1. trigonal TiSn3NbS10 (P3m1), Ti_Sn^0 center (site 2 of 3), 45-site supercell: r²SCAN density of electronic states g(E) within roughly 0.4 eV on either side of the Fermi level 0.232 states/eV per atom
2. monoclinic Bi3Te2Se2 (C2/m): HSE03 density of electronic states g(E) within roughly 0.4 eV on either side of the Fermi level 0.334 states/eV per atom
3. monoclinic MgLaCu2Ga2 (C2/m), La_Cu^0 center, 24-site supercell: r²SCAN+SOC density of electronic states g(E) within roughly 0.4 eV on either side of the Fermi level 0.457 states/eV per atom
4. trigonal TaTi2SnSe8 (P3m1): HISS density of electronic states g(E) within roughly 0.4 eV on either side of the Fermi level 0.219 states/eV per atom
5. Zr4PtGa (P4/mcc): HSE density of electronic states g(E) within roughly 0.4 eV on either side of the Fermi level 0.898 states/eV per atom
6. Pd3AuTe8 (C2/m), neutral Te vacancy (site 3 of 3), 36-atom cell: GGA-PBEsol density of electronic states g(E) within roughly 0.4 eV on either side of the Fermi level 0.508 states/eV per atom
7. monoclinic Ta4Ir4Al7Pb (C2/m), pair in the far arrangement: r²SCAN density of electronic states g(E) within roughly 0.4 eV on either side of the Fermi level 0.323 states/eV per atom
8. triclinic Sn6GaGe8C3 (P1), pair in the far arrangement: HSE density of electronic states g(E) within roughly 0.4 eV on either side of the Fermi level 0.089 states/eV per atom
9. Y2Co3AlGe4 (P-4m2), neutral Y vacancy, 30-atom cell: GGA-PBEsol density of electronic states g(E) within roughly 0.4 eV on either side of the Fermi level 0.731 states/eV per atom, net magnetic moment of the simulation cell (spin only) 0.000 μB, maximum local spin moment 0.000 μB
10. rhombohedral Y2Rh3Cu (R-3m), Au_Cu center, with 12.5% gold: r²SCAN+SOC density of electronic states g(E) within roughly 0.4 eV on either side of the Fermi level 0.703 states/eV per atom
11. tetragonal ScFe4Ga4Al4 (I4/mmm): HISS density of electronic states g(E) within roughly 0.4 eV on either side of the Fermi level 0.271 states/eV per atom, spin polarization near the Fermi level -27.07 %, maximum local spin moment 2.646 μB
12. rock-salt ZrC: AM05 density of electronic states g(E) within roughly 0.4 eV on either side of the Fermi level 0.161 states/eV per atom
13. Ca5Sb3 (P63/mcm), In substituting for Sb, 1 in 12: DFT-LDA density of electronic states g(E) within roughly 0.4 eV on either side of the Fermi level 0.338 states/eV per atom
14. monoclinic Zr7C3N4 (Cm): r²SCAN+SOC density of electronic states g(E) within roughly 0.4 eV on either side of the Fermi level 0.228 states/eV per atom
15. tetragonal RuFe2Al3 (P4/mmm), Fe_Ru^0 center, 24-site supercell: r²SCAN density of electronic states g(E) within roughly 0.4 eV on either side of the Fermi level 0.583 states/eV per atom, spin polarization near the Fermi level -48.68 %, net magnetic moment of the simulation cell (spin only) 17.33 μB, maximum local spin moment 2.439 μB
16. rhombohedral VMo7 (R-3m), neutral vanadium antisite on the Mo site (site 2 of 3), 32-site supercell: GGA-PBEsol density of electronic states g(E) within roughly 0.4 eV on either side of the Fermi level 0.555 states/eV per atom